Simulation summary

formula & case & method & remark & result \\
\hline
a-SiO$_{2}$ slab with 4.1 surface OH per nm² & reaction O-H* + Ru(tmm)(CO)3 → O-Ru(CO)3(tmm·H)* (Ru(tmm)(CO)3 = tricarbonyl(trimethylenemethane)ruthenium) at a full inhibitor layer of methanesulfonic acid (bound by MeSO3H + OH* → CH3SO3* + H2O; 3.4 per nm²), less one molecule per cell,, surface cell area 1.45 nm², p = 10 Pa & transition-state theory on r2SCAN+rVV10 & not checked against measurements; from a constrained structure, not a true saddle; one patch of a glass that a learned potential made; the product can fall back, so it assumes a further step that takes 1 s; the slab has a lower form; with estimated vibrations & log10(net TOF / s⁻¹) at 150 °C, without competing reactions -13.9; log10(net TOF / s⁻¹) at 250 °C, without competing reactions -14.0; log10(net TOF / s⁻¹) at 350 °C, without competing reactions -14.0 \\
4H-SiC & F-on-C substitution, lowest-energy configuration for each charge state & r²SCAN & not checked against measurements & relaxation volume of the defect with charge 0 6.5 Å3; slope of the defect formation energy versus biaxial strain in the (001) plane (tensile positive) for charge state 0 -47 meV/%; strain derivative of the defect formation energy for uniaxial stress along [100] (tensile strain positive), charge state 0, minimum over defect orientations -77 meV/%; strain sensitivity of the defect formation energy under [100] uniaxial tensile stress, signed maximum over orientations (q = 0) 97 meV/% \\